Computed values

crystal  system  method  remark  result
WOF adsorbed on (112)-oriented, Si-terminated tetragonal WSi₂ after prior adsorption of 9.6 F atoms/nm²  A = 1.24 nm²  rev-vdW-DF2  the surface itself rearranges; the layer rearranges into a higher form than its reference, and a lower one may exist; may include a further rebuilding of the surface  net Bader charge on the adsorbate -0.81 e; work function change on adsorption 0.14 eV; highest harmonic wavenumber of the adsorbate 648 cm-1
B-diniobium pentoxide  Ir_Nb defect  hybrid DFT (HSE06)  spin-orbit coupling matters here, and is left out; less sure for a partly filled d or f shell; a charge may not be stable; the host's gap is unsure  transition level above valence band (+3/+2) 0.81 eV; transition level below conduction band (+3/+2) 3.27 eV; transition level above valence band (+2/+1) 0.88 eV; transition level below conduction band (+2/+1) 3.20 eV; transition level above valence band (0/-1) 2.26 eV; transition level below conduction band (0/-1) 1.82 eV
pristine (110) face of RuO₂  ordered monolayer of the phosphonic acid C6H7O3P (R-PO(OH)2 → RPO3H* + H*, R = phenyl, H* on a surface anion), grafting density 2.55 molecules/nm², 1 per simulation cell  optB88-vdW on rev-vdW-DF2 geometries  not checked against measurements; r2SCAN+rVV10's magnetism here may be an artefact; noisy by about 0.05 eV  work function of the uncoated surface 5.75 eV
GaN(0001), with OH on three in four of the top Ga atoms and H₂O on the rest  reaction O-H* + AlMe3 → O-AlMe2* + CH4 (first ligand exchange), surface supercell of 1.05 nm²  RPBE//r²SCAN+rVV10  not checked against measurements; the polar slab has an unscreened field  reaction energy (from the separated reactants to the separated products) -1.93 eV; reaction energy (from the separated reactants to the separated products, at the best site found) -2.05 eV; reaction energy (from the separated reactants to the adsorbed products, before desorption) -1.82 eV; desorption energy of the gaseous product -0.11 eV
Si(100)-(2×1), with one H on each dimer atom  band of the rock of CH3 bonded to N (mixed with the rock of CH3 bonded to C; the higher in wavenumber of 2 such; one mode per cell) at the reacting site after the step Si-H* + Hf(NEtMe)4 → Si-NEtMe* + HfH(NEtMe)3, 1.2 nm² cell  rev-vdW-DF2  not checked against measurements; the product may have lower forms  infrared intensity (per cell, field normal to the surface) 3.9 km/mol
ligand redistribution AlHCl₂(g) + BH₃(g) → AlH₂Cl(g) + BH₂Cl(g)  -  collision-limit rate theory on PW6B95-D3(BJ)//ωB97X-D3(BJ)  not checked against measurements; no saddle was found, and the real rate may be far lower; the pair may be trapped as a complex  log10 of an upper bound on the rate constant in cm³ molecule⁻¹ s⁻¹ (100 °C, high-pressure limit) -16.5; log10 of an upper bound on the rate constant in cm³ molecule⁻¹ s⁻¹ (200 °C, high-pressure limit) -14.9; log10 of an upper bound on the rate constant in cm³ molecule⁻¹ s⁻¹ (300 °C, high-pressure limit) -13.8; log10 of an upper bound on the rate constant in cm³ molecule⁻¹ s⁻¹ (400 °C, high-pressure limit) -13.0
unmodified gold (111)  ordered monolayer of the carboxylic acid C7H6O2 (R-COOH → RCOO* + ½ H2, R = phenyl), grafting density 3.43 molecules/nm², 1 per simulation cell  r²SCAN+rVV10 on rev-vdW-DF2 geometries  not checked against measurements; without the herringbone reconstruction  reaction energy per molecule (from the uncoated surface and the gas, negative if favourable) -0.02 eV; work function of the uncoated surface 5.28 eV
a single Y adatom on bare AlN(10-10)  -  rev-vdW-DF2  the same calculation in r2SCAN+rVV10 missed its lab check on metal adatoms  adsorption energy from the free atom (negative if bound) -4.293 eV